DFT results

Task: estimate the r2SCAN result for Hf2ZrTi3Ge2Si (space group Amm2).
Answer: volume per atom 17.6 A^3/atom

Task: estimate the TASK result for C10H24N2NiO6 (space group C2) (at 2 GPa).
Answer: maximum local spin moment 1.683 Bohr magnetons

Q: What does PBEsol give for RuNiAl2 intermetallic (space group P4/mmm) (+1% biaxial strain in the (100) plane)?
A: The volume per atom is 12.6 A^3/atom.

Task: estimate the PET-OMat-S (machine-learned potential) result for the cesium rubidium thallium iodide Cs2RbTl3I6 (space group C2/m) (-3.6% biaxial strain in the (001) plane).
Answer: E(ε) − E(0) 5.219 meV per atom and mean biaxial stress (tension positive) -0.471 GPa

Q: What does WC give for Co3Ni7 intermetallic (space group C2/m) (remark: doubtful: it includes the strain energy of another functional's geometry)?
A: The formation enthalpy is 0.00 eV per atom.

Q: What does r2SCAN give for the uranium tin oxide USnO4 (space group I4_1/amd) (remark: doubtful: it includes the strain energy of another functional's geometry)?
A: The formation enthalpy is -2.48 eV per atom.

Task: estimate the r2SCAN result for the rhodium germanide Rh8Ge (space group I4/mmm) (-1.5% biaxial strain in the (110) plane).
Answer: volume per atom 13.6 A^3/atom

Task: estimate the HSE06 result for BaSrGeAs2 (space group P2_1) (-0.75% biaxial strain in the (001) plane).
Answer: computed bandgap 1.00 eV